Calculated properties

V2SiS4 (space group Pmna)
functional: DFT (r2SCAN)
theoretical band gap: 0.06 eV

CaBiO2Cl (space group I4mm)
functional: HSE06+D3
theoretical band gap: 3.40 eV

CaBe13 (space group Fm-3c, no. 226)
functional: r2SCAN+rVV10
theoretical band gap: 0.00 eV

CdAu2SiTe4 (space group I222, no. 23)
functional: r2SCAN+rVV10
theoretical band gap: 0.51 eV

CaHg4F10 (space group R-3m, no. 166)
functional: hybrid DFT (HSE06)
theoretical band gap: 3.24 eV

half-Heusler GdNiBi
functional: hybrid DFT (HSE06)
theoretical band gap: 0.36 eV

Ba2RuO3(BO3) (space group P-421m, no. 113)
functional: DFT (r2SCAN)
theoretical band gap: 0.34 eV

orthorhombic YNiO3
functional: DFT (PBE)
theoretical band gap: 0.08 eV